First-principles data

| Compound | Symmetry | Case | Functional | Remark | Result |
|---|---|---|---|---|---|
| the reaction CH3C(O)2CHC(C)O* → CH3C(O)2CHCO* + C* on Ir(100) | - | - | optB88-vdW//rev-vdW-DF2 | not checked against measurements | reaction energy at infinite separation of the adsorbed species -0.65 eV |
| the reaction MoF* → Mo* + F* on Si-terminated Mo3Si(110) precovered with 14.8 Si per nm² | - | 1.35 nm² cell | rev-vdW-DF2 | this method puts whole depositions too far uphill; the surface itself rearranges; the layer rearranges into a higher form than its reference, and a lower one may exist; an adsorbed state may be short-lived; the layer has a lower arrangement that the search missed | reaction energy at infinite separation of the adsorbed species 0.15 eV |
| ZrCpCl3 adsorbed on Si-terminated ZrSi2(021) (axes c < a < b) | - | - | r²SCAN+rVV10//rev-vdW-DF2 | the same calculation in rev-vdW-DF2 missed its lab check on binding energies | ΔG_ads (harmonic approximation, 200 °C, 10 Pa) -0.10 eV; ΔG_ads (harmonic approximation, 300 °C, 10 Pa) 0.18 eV; ΔG_ads (harmonic approximation, 400 °C, 10 Pa) 0.47 eV |
| MgO | Fm-3m | Co on Mg's site, charge 0, spin 3/2, about D2h symmetry, nucleus: Mg with 6 O at 2.09 to 2.10 Å, 4.21 Å from the atom with the most spin, mean of 6 alike | HSE06 | the isotropic part lacks core polarization | ²⁵Mg Fermi contact term a_iso -0.55 MHz; ²⁵Mg axial hyperfine parameter b (A∥ = a + 2b) -0.11 MHz |
| glassy InGaZnO4 | - | Zn atom (neighbours O at 1.95, 1.96, 2.04 and 2.10 Å; nearest metal Zn at 2.89 Å; 2.23 Å from the defect) at an O vacancy (charge +2; the missing O was bonded to 1 In, 1 Ga and 2 Zn; nearest metals Zn at 2.2 Å, Zn at 2.4 Å, Ga at 2.5 Å, In at 2.6 Å and Ga at 3.5 Å) | r²SCAN ΔSCF | not checked against measurements; a learned potential made the glass; without the cell's charged background, about 0.2 eV higher per unit of positive charge | zinc 2p core-level binding energy minus its mean value in the film without defects 0.51 eV |
| otherwise H-covered 2×1 surface of diamond(001) | - | reaction H(g) + F* → HF(g) (abstraction by a radical) at a surface C atom, neighbouring C atom carrying H, lateral cell area 1.01 nm² | r²SCAN+rVV10 | - | d(H–F) at the TS (bond formed) 1.27 angstrom; transition-state interatomic distance of the C–F bond broken in the reaction 1.72 angstrom; lower bound on the imaginary frequency of the transition state 1190 cm^-1 |
| V2N | P-31m | interstitial C, most stable site, C taken from diamond | r²SCAN+rVV10 on rescaled r²SCAN geometries | not checked against measurements; the lowest interstitial has a host atom off its site, which may take a high barrier to reach; in the undisturbed crystal it would dissolve less, bind to vacancies more strongly and perhaps move faster | E_sol (no ZPE) -0.12 eV |
| Cl/Si0.5Ge0.5(100)-(2×1) at a coverage of one Cl on each dimer atom | - | etch step (*Ge)GeCl3 → *GeCl + GeCl2(g) (GeCl2 leaving; once the site has reacted with 2 HCl), at the Ge coordinated before reaction to three Cl (2.15, 2.15, 2.16 Å) and one Ge (2.49 Å), the 2.15 Å and 2.49 Å bonds breaking, 1.22 nm² cell | transition-state theory on HSE06-D3(BJ)//r²SCAN+rVV10 | r2SCAN+rVV10 missed its lab check on barriers; includes the strain of a crowded layer; one random arrangement of the alloy | common logarithm of the barrier-crossing rate coefficient in s⁻¹ at 25 °C -4.4; common logarithm of the barrier-crossing rate coefficient in s⁻¹ at 250 °C 3.3; common logarithm of the barrier-crossing rate coefficient in s⁻¹ at 600 °C 7.3 |
| fluorine interstitial (F_i) in amorphous Ga-Zn oxide with Ga:Zn = 2:1 | - | site where it relaxes to a fluoride ion in charge state -1, F coordinated to two Zn atoms at 1.87 and 2.02 Å, EF at the CBM, relative to ½F2 | HSE06 (relaxed in HSE06) | a learned potential made the glass; not checked against measurements; one site in one model; includes a lasting rearrangement of the glass | E_f (q = -1) -4.46 eV |
| hydrogen-terminated silicon (100)-(2×1) with one hydrogen atom at each end of every dimer | - | band of the symmetric C-H stretch of CH2 bonded to two C (mixed with the symmetric C-H stretch of CH2 bonded to C and Si; one mode per cell) at the reacting site after the step Si-H* + Si(nPr)Cl3 → Si-Si(nPr)Cl2* + HCl, cell area 1.2 nm² | PBEsol | not checked against measurements; the product may have lower forms | IR band intensity per simulation cell (electric field along the surface normal) 4.3 km/mol |
| borophosphosilicate glass (Si28B6P4O75, B:P:Si = 3:2:14) | - | reaction P=O + H2 → P(H)-OH of one molecule with one P=O bond, at one 1.46 Å bond picked as typical, with the attacked P bonded to 4 O, and the double bond's O to 1 P | PBE0-D3(BJ) on r²SCAN+rVV10 geometries | the glass is a bond-switching model | calculated HOMO–LUMO gap at Γ of the initial molecule-free cell 7.73 eV; calculated zone-center band gap of the supercell with the intact molecule next to the reaction site 7.78 eV; calculated Eg (Γ point, TS) 6.33 eV; calculated zone-center band gap of the reacted supercell 7.73 eV |
| the aqueous cleavage of the Si-Si bond of SiHF-Si on an edge of a ten-atom cage cut from silicon and capped with H, as on a (100) face (a cluster model of silicon) by HF with H3O⁺ | - | 3 further explicit waters, etchant at 1 mol/L, its parts already together, associative path | LC-ωPBE-D3(BJ)/SMD//B3LYP-D4 | this method missed its lab check; the change with temperature is unreliable; B3LYP-D4 and ωB97M-V disagree, so the saddle may be misplaced | lg(k/s⁻¹) per bond from Eyring theory at 80 °C and c(preassociated etchant) = 1 mol/L -6.3 |
| GaN | - | Zn(Ga)-Zn(Ga), charge -1, spin 1/2, about Cs symmetry, nucleus: Ga with 4 N at 1.92 to 1.95 Å, 1.92 Å from the atom with the most spin | r²SCAN on HSE06 geometries | the isotropic part lacks core polarization; in a test radical the isotropic part was over 25% off the all-electron value | isotropic hyperfine parameter a(⁶⁹Ga) -77.4 MHz; ⁶⁹Ga anisotropic hyperfine parameter b (A∥ = a + 2b) -1.78 MHz |
| bare cubic TaN(100), distorted | - | surface Ta atom (bonded to 5 N, and to Cl of the adsorbate; 0.5 Å below the adsorbate-free surface's top heavy atom) beside adsorbed atomic Cl, coverage 0.65 per nm² | RPBE ΔSCF on r²SCAN+rVV10 geometries | its lab check passed, but had no case like this; the thin slab distorts; the surface is metastable, as it has a lower form; the slab is probably too thin, so it may be 0.4 eV off; its calibration, in a metal, may not carry over | EB(Ta 4f7/2) (EF = 0, calibrated to one experimental line) 23.89 eV |
| Al3Ir | P63/mmc | unsupported nanowire of diameter 0.98 nm with its axis along [0001], made, 38 atoms per unit cell, composition Al28Ir10 | r2SCAN | partly reconstructed from the ideal cut; magnetic here, unlike the bulk, perhaps spuriously; another spin state competes | Fermi-level DOS per atom 0.435 states/(eV atom) |
| a-In-Ga-O (cation ratio In:Ga = 1:5) | - | Ga atom (neighbours O at 1.80, 1.83, 1.86 and 2.05 Å; nearest metal In at 3.02 Å; 2.29 Å from the defect) at an O vacancy (charge +2; the missing O was bonded to 1 In and 2 Ga; nearest metals Ga at 1.7 Å, Ga at 2.3 Å, In at 2.5 Å, Ga at 3.0 Å and Ga at 3.2 Å) | HSE06 ΔSCF on r²SCAN geometries | not checked against measurements; a learned potential made the glass; without the cell's charged background, about 0.2 eV higher per unit of positive charge | gallium 2p core-level binding energy minus its mean value in the film without defects 0.08 eV |